First-principles data

## clean Ru(0001), reaction Mo(NMe2)4 → Mo(NMe2)3* + NMe2* (Mo(NMe2)4 = tetrakis(dimethylamido)molybdenum), lateral cell area: 1.01 nm²
r2SCAN+rVV10 results
remark: a structure isn't fully relaxed; crowded by its periodic images
d_TS(Mo–N) of the bond cleaved in the reaction: 2.81 angstrom
lower bound for the imaginary normal-mode frequency of the first-order saddle point: 68 cm-1

## first transition state in the aqueous cleavage of the Si-O bond of Si(OH)3-OH by HF with acetic acid, 3 further explicit waters, etchant at 1 mol/L, its parts already together, associative path; at this point: Si-F forms
B3LYP-D4/C-PCM results
Si-O bond distance (bond to the leaving group): 1.651 angstrom
modulus of the imaginary frequency ω_i: 184 cm-1
length of the partially formed Si-F bond: 2.224 angstrom
attack angle relative to the bond to the leaving group: 81 deg

## amorphous In2O3, O atom (bonded to 4 In; 3.47 Å from the defect) at interstitial H (charge +1; as a hydroxyl; nearest metals In at 2.5 Å, In at 2.6 Å, In at 2.9 Å, In at 3.1 Å and In at 3.3 Å)
HSE06 on r2SCAN geometries results
remark: such values missed their lab check; a learned potential made the glass; the structure isn't a minimum in HSE06
¹⁷O C_Q: 3.74 MHz

## vapor-phase elimination of atomic Br from TeO2Br2 to give TeO2Br
r2SCAN-D4//ωB97X-D3(BJ) results
remark: not checked against measurements
ΔE_diss(0 K): 1.65 eV

## alpha-quartz SiO2, nitrogen–sulfur defect pair (N_O–S_O), charge -1, atom: Si with 1 N at 1.61 Å, 2 O at 1.65 to 1.66 Å and 1 S at 2.14 Å, 1.6 Å from the defect
DFT (r2SCAN) results
ground-state Bader charge of Si: 3.07 e
Bader charge difference Δq of Si (defective minus pristine crystal): -0.16 e

## HfSi (Pnma, no. 62), off-center Cl on the Si site
r2SCAN + defect scattering theory results
remark: not checked against measurements; only the initial slope, as a whole at.% may add far less; spin-orbit coupling would change it
average residual resistivity per at.% over crystal directions, dilute limit: 34.0 μΩ cm per at.%
a-axis residual resistivity per atomic percent in the dilute limit: 36.6 μΩ cm per at.%
specific residual resistivity along the b axis (dilute limit): 31.8 μΩ cm per at.%
specific residual resistivity along the c axis (dilute limit): 33.6 μΩ cm per at.%

## amorphous InGaZnO4 (quenching rate = 270 K/ps) with one O atom replaced by F, charge state +1, F⁻ ion bound to Ga (1.93 Å), Zn (2.01 Å) and Zn (2.42 Å)
DFT (r2SCAN) results
remark: a learned potential made the glass
maximum harmonic wavenumber ν̃_max of the defect atoms, host held fixed: 445 cm-1
net charge on that F (Bader partitioning): -0.80 e

## a-InGaO (In:Ga = 3:1), O atom (bonded to 2 In and 1 Ga; to 3 In and 1 Ga without the defect; 3.80 Å from the defect) at an O vacancy holding one H (charge -1; as H on metal; the missing O was bonded to 3 In and 1 Ga; nearest metals In at 2.1 Å, Ga at 2.2 Å, In at 2.5 Å, In at 2.7 Å and In at 3.7 Å)
LAK on r2SCAN geometries results
remark: such values missed their lab check; a learned potential made the glass; it may ionize in a larger cell; metals trap two of the electrons, and in HSE06 such forms are almost never as stable as charge +1
¹⁷O C_Q: -3.80 MHz

## HfF4 (100), ligand transfer F* + SiCl(CH3)3 → Cl* + SiF(CH3)3, which hands Cl to a top Hf atom (originally bonded to 6 F), lateral cell area of 1.52 nm²
ωB97M-V//r2SCAN+rVV10 results
remark: r2SCAN+rVV10 missed its lab check on barriers
ΔE‡ relative to the adsorbed state: 0.99 eV
energy of the TS referenced to the separated reactants: -0.19 eV
reverse barrier from the adsorbed products: 1.02 eV
overall activation barrier including product desorption (maximum energy increase from any state to a subsequent one): 1.05 eV

## clean Cu(100), ordered monolayer of the carboxylic acid C11H5F17O2 (R-COOH → RCOO* + ½ H2, R = 1H,1H,2H,2H-perfluorodecyl)
rev-vdW-DF2 results
remark: not checked against measurements; a small difference, which magnifies errors
differential reaction energy per molecule from 2.25 to 2.63 molecules/nm² (negative = favorable): -1.6 eV
differential reaction energy per molecule from 2.63 to 3.16 molecules/nm² (negative = favorable): -0.9 eV

## the reaction Si2H6* → SiH3SiH2* + H* on Rh(111) precovered with 4.0 Cl per nm², 1.01 nm² cell
harmonic transition-state theory on optB88-vdW//rev-vdW-DF2 results
remark: the same calculation in rev-vdW-DF2 missed its lab check on clean surfaces' barriers; it may split as it lands; the saddle is mainly another motion than the bond's breaking
log₁₀ of the forward rate constant k_f (s⁻¹) at 200 °C: 11.2
log₁₀ of the forward rate constant k_f (s⁻¹) at 300 °C: 11.3
log₁₀ of the forward rate constant k_f (s⁻¹) at 400 °C: 11.3

## one Br atom on free-standing monolayer h-BN with a single B vacancy
HSE06-D3(BJ) on r2SCAN+rVV10 geometries results
remark: barely checked against measurements
binding energy E_b at the lowest-energy site (with respect to the isolated atom, positive for binding): 2.18 eV
energy relative to ½ Br2 (at its deepest site): -1.03 eV
energy relative to an adatom on the pristine sheet (at its deepest site): -1.76 eV